Simulation summary

crystal & symmetry & case & functional & specific surface energy [J/m^2] \\
\hline
Zr2SnN & P63/mmc & (10-11) surface & DFT (r2SCAN) & 1.43 \\